DFT results

1. hexagonal Zr2B2S in P6_3/mmc, #194: DFT-PBE total magnetic moment per atom 0.00 μ_B/atom